| Formula | Space group | Functional | Result |
|---|---|---|---|
| tetragonal BiLaSe | I4/mmm, No. 139 | r2SCAN+rVV10 | mean imaginary part of the interband dielectric function from 800 to 2500 nm 4.8 |
| monoclinic B3O6Sb | C2, No. 5 | HSE | calculated energy gap 5.32 eV |
| monoclinic C7H8N2OS | P2_1/c, No. 14 | r2SCAN+rVV10 | average QTAIM atomic volume of C 8.8 Å^3; average QTAIM atomic volume of H 6.2 Å^3; average QTAIM atomic volume of O 17.4 Å^3; average QTAIM atomic volume of N 15.1 Å^3; average QTAIM atomic volume of S 25.9 Å^3 |
| monoclinic K2S6Y2Zr | C2/m, No. 12 | r2SCAN+rVV10 shifted to the HSE06 gap | direct absorption onset at α = 1 μm⁻¹ 3.50 eV; calculated onset energy in excess of the band gap E_g 0.67 eV; direct absorption onset at α = 10 μm⁻¹ 3.61 eV; α at 589 nm (direct transitions only) 0.00 per μm; ideal solar cell efficiency for a 0.5 μm thick absorber with direct absorption only 1.1 % |